GaAl5P4As2 in Cm; r²SCAN; lattice constant a 14.52 angstrom; unit-cell parameter b 3.907 angstrom; lattice constant c 9.329 angstrom
Hf2ZrNi2Pd2As4 in Fmm2; GGA-PBEsol; volume 18.3 Å³/atom
Sc3NiZn2 in Cmmm, (010) surface, 13.7 Å film; HISS; calculated electronic band gap 0.00 eV
Mo7Ag in P4/mmm; mBEEF; DOS near EF (about ±0.4 eV) 0.802 states/eV per atom
TaNb5As2P4 in Cm, neutral interstitial O atom, 36-atom cell, from the pure elements; SevenNet-l3i5 (machine-learned potential); formation energy E_f -1.32 eV
Sc2SbSe in P-6m2, Bi substituting for Sb, 1 in 12; LDA; DOS near EF (about ±0.4 eV) 0.548 states/eV per atom
CoGa2 in Fddd, (010) surface, 8.7 Å film; AM05; work function 4.37 eV
La8PtGe5 in I-4, Al substituting for Ge (site 2 of 2), 1 in 10; r²SCAN; lattice constant a 9.291 angstrom; lattice constant c 9.516 angstrom; average distance from the dopant site to its 8 nearest neighbors 3.295 angstrom; change in average atomic volume 0.368 %
fcc Au, Hf substitutional, 1 in 27; LDA (remark: doubtful: it includes the strain energy of another functional's geometry); ΔE_sub -1.65 eV
CuAu-ordered Ga2AsSb in P-4m2; GGA-PBEsol; volume 25.6 Å³/atom
Co3Pd3HfGe4 in Pm; WC; calculated electronic band gap 0.00 eV
Hf3RhCu2 in P4/mmm, (101) surface, 9.2 Å film; HSE12; calculated electronic band gap 0.00 eV
Ca3CrN3 in Cmcm, (001) facet, 10.0 Å film; PET-OMat-S (machine-learned potential); surface energy γ 0.57 J m-2
LaAu5 in P6/mmm, substitutional Sc on the La site, 1 in 6; r²SCAN; ΔE_sub 1.32 eV
Cu5Sn in F-43m, Zn substituting for Sn, 1 in 4; LAK (remark: doubtful: it includes the strain energy of another functional's geometry); ΔE_sub -0.06 eV
Na2TlNbO4 in I-42m, (100) facet, 14.7 Å film; GGA-PBEsol; surface energy γ 0.50 J m-2
AlInGaTe3 in C2/m; r²SCAN (remark: doubtful: the cell and its end members may not have kept one structure); ΔH_mix relative to In2GaTe3 (C2/m) and Al2GaTe3 (C2/m) 3.278 meV/atom
Ti3Se5 in P-1, neutral Se vacancy (site 4 of 5), 32-atom cell, Ti-rich; GGA-PBEsol; formation energy E_f 1.43 eV
TiGa6AlAs8 in P1, middle pair; HISS; calculated largest eigenvalue gap in the neighborhood of the Fermi level 1.034 eV; calculated occupied-unoccupied gap 1.034 eV; net spin magnetic moment per cell 2 μ_B; highest spin moment of any atom 0.929 μ_B
Ca2NCl in P63/mmc, neutral Cl-on-N antisite defect, 32-atom cell, from the pure elements; r²SCAN (remark: doubtful); formation energy E_f 1.41 eV
PuBr3 in Cmcm; PET-OMat-S (machine-learned potential) (remark: doubtful: it includes the strain energy of another functional's geometry); ΔHf -1.74 eV/atom; vs observed: formation enthalpy -187.7 kcal/mol, or -2.035 eV/atom (298 K)
InGa7P6As2 in Cm, substitutional Al on the Ga site (site 4 of 7), 14.3% Al; HSE06; lattice constant a 25.85 angstrom; unit-cell parameter b 3.941 angstrom; lattice constant c 6.829 angstrom; average distance from the dopant site to its 4 nearest neighbors 2.390 angstrom; change in average atomic volume 0.050 %
La2Pt3InGe4 in P-4m2, neutral La-on-Pt antisite defect (4-fold site), 30-atom cell, from the pure elements; optB88-vdW (remark: doubtful: it includes the strain energy of another functional's geometry); formation energy E_f 2.73 eV
Ba2Au6Tl5In in Pm; SevenNet-l3i5 (machine-learned potential); volume 27.8 Å³/atom